DFT results

GaAl4N5 (Imm2) was studied in mBEEF, where its volume equals 11 Å³/atom.

Within GGA-PBEsol, MgMnPt2 (Pmmm) is found to have a density of states within about 0.4 eV of the Fermi level of 0.395 states/eV per atom, a shear modulus (Hill average) of 74.07 GPa, a Young's modulus (Hill average) of 193.2 GPa, a largest spin moment on one atom of 3.860 μB, a Poisson's ratio (Hill average) of 0.304 and a longitudinal speed of sound in a polycrystal of 4.461 km/s.

CdAs2 (I4122) (-4.5% biaxial strain in the (110) plane) was studied in GGA-PBEsol, where its volume equals 23 Å³/atom.

Pb2FeO2F2 (I4/mmm) was studied in HSE03 (remark: without LO-TO splitting), where its top optical phonon equals 447 cm-1.

Mg6TeS5 (Cm) was studied in GGA-PBEsol, where its transverse speed of sound in a polycrystal equals 2.594 km/s and its elastic Debye temperature equals 300.9 K.

Within LDA, Ga3BN3P (P3m1) is found to have a volume of 11 Å³/atom.

trigonal silver fulminate (AgNCO) (R-3) (at 4 GPa) was studied in GGA-PBEsol (remark: without LO-TO splitting), where its top optical phonon equals 2170 cm-1.

ZnH2CdO2Cl2 (P3m1) was studied in LDA, where its volume equals 13 Å³/atom.

ZrZnGa2 (P4/mmm) (at 1.5 GPa) was studied in MS2, where its density of states within about 0.2 eV of the Fermi level equals 0.238 states/eV per atom and its mean Fermi velocity equals 9.253 10⁵ m/s.

LuSbCl6 (C2) was studied in r²SCAN+D3(BJ), where its lowest optical phonon at the zone centre (negative if imaginary) equals 30.79 cm⁻¹.

B5N2PAs2 (R3m) was studied in GGA-PBEsol, where its density of states within about 0.2 eV of the Fermi level equals 0.057 states/eV per atom.

C2F4S2 (P21/c) was studied in LDA, where its calculated smallest direct gap equals 2.990 eV.

Within PET-OMat-S (machine-learned potential), HgZnSe2 (R3m) is found to have a volume of 27 Å³/atom.

LiCu3TiSe4 (P-43m) was studied in WC, where its elastic constant C44 equals 16.34 GPa, its Poisson's ratio (Hill average) equals 0.333, its longitudinal speed of sound in a polycrystal equals 3.896 km/s, its transverse speed of sound in a polycrystal equals 1.951 km/s and its elastic Debye temperature equals 239.0 K.

NbTaAl6 (P4/mmm) was studied in r²SCAN (remark: doubtful: the average over energy may be far from the value at the Fermi level itself, and can even change the other way), where its density of states within about 0.2 eV of the Fermi level equals 0.126 states/eV per atom.

Ta2Pd (I4/mcm) was studied in MS-PBEl, where its density of states within about 0.2 eV of the Fermi level equals 0.907 states/eV per atom and its energy relative to the P4/nmm structure equals 140.7 meV/atom.